strained cells' stresses (r²SCAN+U+rVV10) gives CuTeCl5 in P4/n an AMSET input longitudinal modulus of 26 GPa. r²SCANh predicts that Rh2WO6 in P42/mnm has a calculated smallest direct gap of 0.99 eV, a theoretical density of 8.38 g/cm^3 and a ΔE vs. competing phases of -10 meV per atom.